DFT results

CdTe(110) [F-43m] covered by PbTe(110) [Fm-3m], fit 2 was studied in r2SCAN+rVV10, where its work of separation equals 0.685 J/m², its shortest distance across equals 2.86 Å and its interface dipole equals -0.378 eV.
Within r2SCAN+rVV10, P21 HfZrO4(001) [ferroelectric hafnia (100)] on P-3m1 Ge2Sb2Te5(0001) is found to have a work of separation of 0.332 J/m², a shortest distance across of 3.20 Å and an interface dipole of 0.194 eV.
Ca4P2O(001) [I4/mmm] covered by HfSiO4(110) [I4_1/amd] was studied in r2SCAN+rVV10, where its work of separation equals 0.644 J/m², its shortest distance across equals 2.29 Å and its interface dipole equals 0.880 eV.
Within r2SCAN+rVV10, KTaO3(110) [Pm-3m] covered by Sc5Si3(10-10) [P6_3/mcm] (remark: this method failed a lab check: work of separation) is found to have a work of separation of 2.29 J/m².
BeS(100) [F-43m] covered by CaO(100) [Fm-3m] was studied in r2SCAN+rVV10, where its work of separation equals 1.76 J/m², its shortest distance across equals 1.55 Å and its interface dipole equals -2.86 eV.
MgS(100) [Fm-3m] covered by Fe(110) [Im-3m], fit 2 was studied in r2SCAN+rVV10 (remark: this method failed a lab check: work of separation), where its work of separation equals 1.29 J/m².
Within r2SCAN+rVV10, LaAlO3(11-20) [R-3c] covered by CuCl(110) [F-43m] is found to have a work of separation of 1.07 J/m², a shortest distance across of 1.85 Å and an interface dipole of 0.512 eV.
Fm-3m KF(100) on Pbca PdSe2(001) was studied in r2SCAN+rVV10, where its work of separation equals 0.234 J/m², its shortest distance across equals 3.34 Å and its interface dipole equals -0.332 eV.
Within r2SCAN+rVV10, Cu2ZnSiS4(010) [Pmn2_1] covered by Cu3PSe4(010) [Pmn2_1] is found to have a work of separation of 0.797 J/m², a shortest distance across of 2.27 Å and an interface dipole of 0.180 eV.
Zn2SiO4(11-20) [R-3] covered by NaCl(110) [Fm-3m] was studied in r2SCAN+rVV10, where its work of separation equals 0.779 J/m², its shortest distance across equals 2.15 Å and its interface dipole equals -2.19 eV.
F-43m ZnTe(110) on Pnma SrGd2O4(100), fit 2 was studied in r2SCAN+rVV10, where its work of separation equals 0.407 J/m², its shortest distance across equals 1.89 Å and its interface dipole equals 1.39 eV.
InSe(0001) [R3m] covered by ZrO2(101) [P4_2/nmc] was studied in r2SCAN+rVV10, where its work of separation equals 0.348 J/m², its shortest distance across equals 3.09 Å and its interface dipole equals 0.313 eV.
Within r2SCAN+rVV10, P63/m Si3N4(10-10) on P-421m BaTe3(100) is found to have a work of separation of 1.26 J/m², a shortest distance across of 2.50 Å and an interface dipole of -0.500 eV.
MnGa(110) [P4/mmm] covered by Rh(100) [Fm-3m], fit 3 was studied in r2SCAN+rVV10, where its work of separation equals 5.26 J/m², its shortest distance across equals 2.53 Å and its contact potential equals 0.707 eV.
CdTe(110) [F-43m] covered by SnO2(100) [P4_2/mnm] was studied in r2SCAN+rVV10, where its work of separation equals 0.733 J/m², its shortest distance across equals 2.23 Å and its interface dipole equals 1.16 eV.
Within r2SCAN+rVV10, ZnSe(110) [F-43m] covered by Ti(10-11) [P6_3/mmc] (remark: this method failed a lab check: work of separation) is found to have a work of separation of 2.37 J/m².
Within r2SCAN+rVV10, Bi2Te3(0001) [R-3m] covered by Si3N4(0001) [P6_3/m] is found to have a work of separation of 0.864 J/m², a shortest distance across of 2.65 Å and an interface dipole of 1.67 eV.
MnO2(100) [P4_2/mnm] covered by Au(100) [Fm-3m] was studied in r2SCAN+rVV10 (remark: this method failed a lab check: work of separation), where its work of separation equals 1.24 J/m².
Po(100) [Pm-3m] covered by Mg(0001) [P6_3/mmc] was studied in r2SCAN+rVV10, where its work of separation equals 1.08 J/m², its shortest distance across equals 2.93 Å and its contact potential equals -0.755 eV.
Within r2SCAN+rVV10, Ba3In2O6(001) [I4/mmm] covered by CaSe(100) [Fm-3m] is found to have a work of separation of 1.28 J/m², a shortest distance across of 2.39 Å and an interface dipole of 1.90 eV.
Within r2SCAN+rVV10, Pt(111) bonded to orthorhombic perovskite-structured NaTaO3(120) (remark: this method failed a lab check: a work of adhesion's change between two substrates) is found to have a work of separation of 0.880 J/m², a work of adhesion (at most twice the metal's surface energy) of 0.883 J/m² and a contact angle of 125 degrees.
Within r2SCAN+rVV10, TaN(100) [Fm-3m] covered by ThGe(100) [Fm-3m] is found to have a work of separation of 2.12 J/m², a shortest distance across of 2.46 Å and a contact potential of 0.801 eV.
CrB(010) [Cmcm] covered by Sc2C(0001) [P-3m1] was studied in r2SCAN+rVV10, where its work of separation equals 3.81 J/m² and its shortest distance across equals 2.41 Å.
Within r2SCAN+rVV10, Ca4As2O(101) [I4/mmm] covered by CaI2(0001) [P-3m1] is found to have a work of separation of 0.410 J/m², a shortest distance across of 2.87 Å and an interface dipole of 0.817 eV.
ZrCoBi(100) [F-43m] covered by LiBr(100) [Fm-3m] was studied in r2SCAN+rVV10, where its work of separation equals 0.604 J/m², its shortest distance across equals 2.43 Å and its interface dipole equals -0.681 eV.
ZnS(110) [F-43m] covered by GaN(11-20) [P6_3mc], fit 2 was studied in r2SCAN+rVV10, where its work of separation equals 0.699 J/m², its shortest distance across equals 1.98 Å and its interface dipole equals -0.649 eV.
Within r2SCAN+rVV10, Ca3BiN(110) [Pm-3m] covered by YGe(010) [Cmcm] (remark: this method failed a lab check: work of separation) is found to have a work of separation of 1.01 J/m².
Within r2SCAN+rVV10, AlInP2(112) [P-4m2] [zincblende (110)] covered by W(110) [Im-3m] (remark: this method failed a lab check: work of separation) is found to have a work of separation of 3.14 J/m².
PbS(110) [Fm-3m] covered by CsPbBr3(110) [Pm-3m], fit 2 was studied in r2SCAN+rVV10, where its work of separation equals 0.403 J/m², its shortest distance across equals 2.88 Å and its interface dipole equals 0.596 eV.
Fm-3m Li2S(110) on C2/m Al2O3(100) was studied in r2SCAN+rVV10, where its work of separation equals 0.653 J/m², its shortest distance across equals 2.05 Å and its interface dipole equals 0.0744 eV.
Within r2SCAN+rVV10, Mg2Si(110) [Fm-3m] covered by BaF2(110) [Fm-3m], fit 3 is found to have a work of separation of 1.07 J/m², a shortest distance across of 1.98 Å and an interface dipole of -2.69 eV.
bilayer As (group 64) was studied in r2SCAN+rVV10, where its work of separation equals 0.416 J/m², its shear stiffness equals 14.0 GPa/nm and its gap between the layers' outermost nuclei equals 3.18 Å.